crystal & space group & case & functional & remark & E$_{f}$ [eV] \\
\hline
HfTi$_{5}$C$_{3}$N$_{3}$ & P4mm, no. 99 & $\mathrm{C_{N}}^{×}$ center (site 3 of 3), 48 atoms per supercell, pure elements as reference & HSE06 & doubtful: it includes the strain energy of another functional's geometry & 1.29 \\
CaPt6B2 & P-31m & neutral Ca interstitial, 27-atom cell, from the pure elements & r²SCAN+SOC & doubtful: it includes the strain energy of another functional's geometry & -2.66 \\
Nb$_{3}$CrAl$_{2}$C$_{2}$ & P3m1, no. 156 & $\mathrm{V_{C}}^{×}$ center (next to 6 Nb), 32 atoms per supercell, pure elements as reference & PBEsol & - & 2.36 \\
ordered Rb$_{0.2}$Na$_{0.8}$I & C2/m, no. 12 & $\mathrm{Na_{i}}^{×}$ center, 30 atoms per supercell, pure elements as reference & MACE-MPA-0 (machine-learned potential) & - & 0.13 \\
PdNi5Se8 & I-4m2 & neutral Pd-on-Ni antisite (6-fold site), 28-atom cell, from the pure elements & PBEsol & - & 0.19 \\
IrO3 & R-3c & neutral O vacancy, 32-atom cell, O-rich & LDA & doubtful: it includes the strain energy of another functional's geometry & 3.04 \\
Pb$_{8}$S$_{3}$SeTe$_{4}$ & R$\bar{3}$m, no. 166 & $\mathrm{V_{Pb}}^{×}$ center (next to 3 S and 3 Te), 32 atoms per supercell, pure elements as reference & SG4 & doubtful: it includes the strain energy of another functional's geometry & 2.30 \\
monoclinic WNb5CN5 & Cm, no. 8 & neutral Vac_{N} (site 5 of 5), 36-atom cell, chemical potentials of the pure elements & PET-OMat-S (machine-learned potential) & - & 1.71 \\
Sr$_{2}$Au & Pnnm, no. 58 & $\mathrm{V_{Au}}^{×}$ center, in the gold-rich limit, using a cell of 24 atoms & r2SCAN & - & 1.76 \\
B5N3P2 & Imm2 & neutral B-on-P antisite, 70-atom cell, from the pure elements & MACE-MPA-0+D3(BJ) (machine-learned potential) & - & 0.45 \\
SrMgRh$_{2}$Ge$_{2}$ & P4mm, no. 99 & $\mathrm{Rh_{Mg}}^{×}$ center, 24 atoms per supercell, pure elements as reference & PBEsol & - & 0.70 \\
Ba3SnN & P63/mmc & neutral Ba vacancy, 30-atom cell, from the pure elements & LDA & doubtful: it includes the strain energy of another functional's geometry & 2.91 \\
TiNi$_{12}$ & I4/mmm, no. 139 & $\mathrm{V_{Ni}}^{×}$ center (12-fold site), in the titanium-rich limit, using a cell of 26 atoms & MACE-MPA-0 (machine-learned potential) & - & 1.21 \\
SnGe$_{4}$Si$_{7}$ & P3m1, no. 156 & $\mathrm{Sn_{Si}}^{×}$ center (site 5 of 7), 36 atoms per supercell, pure elements as reference & mBEEF & doubtful: it includes the strain energy of another functional's geometry & 0.27 \\
Y$_{3}$Zn$_{2}$Si$_{4}$ & C2/m, no. 12 & $\mathrm{Y_{i}}^{×}$ center, 27 atoms per supercell, pure elements as reference & PBEsol & - & 4.17 \\
CsCdZn3As3 & Pmm2 & neutral As vacancy (next to 2 Cd and 2 Zn), 32-atom cell, from the pure elements & TM & doubtful: it includes the strain energy of another functional's geometry & 1.58 \\
Ca$_{6}$YSe$_{8}$ & Fm$\bar{3}$m, no. 225 & $\mathrm{V_{Se}}^{×}$ center (5-fold site), 30 atoms per supercell, pure elements as reference & MS1 & doubtful: it includes the strain energy of another functional's geometry & 0.54 \\
KNaTa2O6 & Amm2 & neutral Na-on-K antisite, 40-atom cell, from the pure elements & PBEsol & - & 0.29 \\
Sc$_{5}$Ge$_{3}$ & Fmmm, no. 69 & $\mathrm{H_{i}}^{×}$ center, in the germanium-rich limit, using a cell of 32 atoms & vdW-DF3-opt2 & doubtful: it includes the strain energy of another functional's geometry & -1.19 \\
HfPt$_{4}$S$_{4}$Se$_{6}$ & C2/m, no. 12 & $\mathrm{V_{Se}}^{×}$ center (site 3 of 3), 30 atoms per supercell, pure elements as reference & vdW-DF-C09 & doubtful: it includes the strain energy of another functional's geometry & 2.20 \\
ZrPd14Au & P4/mmm & neutral Au-on-Pd antisite (site 5 of 5), 32-atom cell, from the pure elements & r2SCAN & - & -0.12 \\
TiNb$_{2}$WAl$_{12}$ & Cmm2, no. 35 & $\mathrm{Nb_{Al}}^{×}$ center (next to 8 Al, 3 Nb and 1 W), 48 atoms per supercell, pure elements as reference & r2SCAN & - & 1.38 \\
ordered In$_{0.625}$Al$_{0.375}$Sb & Pm, no. 6 & $\mathrm{V_{In}}^{×}$ center (site 4 of 5), 32 atoms per supercell, pure elements as reference & r2SCAN & doubtful & 2.75 \\
BaZn$_{2}$Si$_{2}$ & I4/mmm, no. 139 & $\mathrm{Si_{Zn}}^{×}$ center, 25 atoms per supercell, pure elements as reference & PBEsol & - & 0.70 \\